First-principles data

Crystal  Symmetry  Method  K_0 [GPa]
monoclinic TiWSiO7  P2_1  DFT (r2SCAN)  53
trigonal Hf2CS2  P-3m1  r2SCAN+rVV10  61
orthorhombic nickel monoselenide (NiSe)  Cmcm  DFT (r2SCAN)  89
orthorhombic TlBr2Cl  Pnna  r2SCAN+rVV10  18
orthorhombic Mn5Ge  Cmmm  DFT (r2SCAN)  72
orthorhombic TbFeB4  Pbam  DFT (r2SCAN)  199
triclinic NdYB2N4  P1  DFT (r2SCAN)  161
orthorhombic Ba2Ge5N8  Pmn2_1  r2SCAN+rVV10  136
CoRhZnTe  P-4m2  DFT (r2SCAN)  36
monoclinic RbGaSe3  Cc  r2SCAN+rVV10  17
trigonal CaInSn2N2  P-3m1  r2SCAN+rVV10  61
CuTa2S4  Pmn21  DFT (r2SCAN)  96
orthorhombic NaBa2Y3Ag3Te9  Cmcm  DFT (PBEsol)  35
SmYGe2  P21/m  DFT (r2SCAN)  83
tetragonal Be4Sb2Te3  I4_1/amd  r2SCAN+rVV10  59
orthorhombic Mo2NiRu  Pmmn  DFT (r2SCAN)  277
orthorhombic LiMg2AlTe4  Pmn2_1  r2SCAN+rVV10  34
monoclinic MnNi  P2_1/m  DFT (r2SCAN)  152
monoclinic Pt5Au3Al  C2/m  DFT (r2SCAN)  206
Ti4C3Bi  P63/mmc  DFT (r2SCAN)  162
orthorhombic Zr4BN  Imma  DFT (PBEsol)  127
monoclinic K3AgHgSb2  Pc  DFT (r2SCAN)  13
Dy2Ru2GaSi3  Amm2  DFT (r2SCAN)  129
monoclinic PbY2F8  C2/m  r2SCAN+rVV10  98
orthorhombic BeAl2SiN4  C222_1  DFT (r2SCAN)  208
SrSmMnO4  I4mm  r2SCAN+U  151
monoclinic Sc6O5F8  Cm  r2SCAN+rVV10  49
ZnIn5Al3SnN10  P1  DFT (r2SCAN)  161
orthorhombic AgSbS  Pnma  r2SCAN+rVV10  50
tetragonal ordered SrZr0.5Ti0.5N2  P4mm  DFT (r2SCAN)  122
monoclinic Hf12Be4PbSi8Te4  C2/m  r2SCAN+rVV10  92
tetragonal FeGa  P4/mmm  DFT (r2SCAN)  142